DFT results

| compound | symmetry | case | functional | remark | formation energy [eV] |
|---|---|---|---|---|---|
| La2PtPd5 | Pbam | neutral La-on-Pd antisite (site 1 of 3), 32-atom cell, from the pure elements | SOGGA | doubtful: it includes the strain energy of another functional's geometry | 0.5 |
| MgZnSe2 | Cm | neutral Se vacancy (site 2 of 8), 32-atom cell, from the pure elements | r²SCAN+D4 | - | 4.2 |